Simulation summary

Compound, Symmetry, Case, Theory, Remark, Electron effective mass [m₀]
Al₂Sc₂Y₃N₇, R3̄m, -, r2SCAN, -, 0.30
In₂BaP₂, R3̄m, -, TASK, -, 0.13
GaYSc₆O₁₂, R3̄, -, r2SCAN, -, 1.85
GaAlIn₂S₄, Cm, -, r2SCAN+D3(BJ), -, 0.29
Cu₂CaTe₂, P3̄m1, -, r2SCAN, -, 0.42
Ca2MgVO4, Cmmm, -, HISS, not the ground state, 0.37
Ti₂N₂S, I4/mmm, -, r2SCAN+SOC, doubtful, 0.25
B1 cesium fluoride, -, (001)-plane biaxial strain: +2.25%, PBEsol, -, 0.41
Ca3TaN3, Cmcm, -, PBEsol, -, 0.69
AlGa₄Sb₅, I4̄m2, -, r2SCAN, -, 0.04
KIBr2, R-3m, -, HSEsol, -, 0.70
SnMgK₂S₄, I4̄2m, -, LDA, -, 0.33
Ga₂In₅N₇, I4̄m2, -, HSE06, -, 0.09
ZnHfO3, R-3, -, LDA, -, 0.40
TlBa₂KI₆, R3, -, r2SCAN, -, 1.26
ScAlGe₂O₇, C2, -, r2SCAN+D3(BJ), -, 0.44
Cs2MnF2Cl4, I4/mmm, -, r2SCAN+rVV10, -, 1.06
IrNaTl₂F₆, Fm3̄m, -, r2SCAN, -, 0.58
HgPb₄Se₂Te₃, R3m, -, PBEsol, -, 0.17
Al₂In₃PAs₄, R3m, -, HSE06, -, 0.08
ZnMnSr₂O₂S₂, Cm, -, r2SCAN, -, 0.30
MgHg₂CdTe₄, I4̄, -, r2SCAN+D3(BJ)-ATM, -, 0.08
SnAg₂GeBr₆, R3, -, PBEsol+D3(BJ), -, 1.07
InLaS₂, R3̄m, -, WC, -, 1.27
Cd₅S₃SeTe, Imm2, -, PBEsol, -, 0.07
Ge4I3Br5, Cm, -, LDA, -, 0.30
SnHfSi2O8, C2/m, -, PBEsol, -, 0.40
At2Cl, C2, -, rVV10, -, 0.60
LaTeF, P6̄m2, -, LDA, -, 0.17
MoK₂F₅, P4/mmm, -, PBEsol, not the ground state; doubtful, 2.94
ZnPb₄S₄Se, R3m, -, TASK, -, 1.05
Ag₂GeCdCl₆, R3, -, PBEsol, -, 0.96